DFT-r2SCAN gives Ba(O$_2$)F (space group Cm) a band gap pressure coefficient of -128 meV/GPa, a computed bandgap volume deformation potential α$_V$ of 3.31 eV, a computed V(∂E$_g$^dir/∂V) of 4.11 eV, a slope of ln(magnetic moment) vs. ln(volume) of 0.08 and a bulk modulus of 25.8 GPa.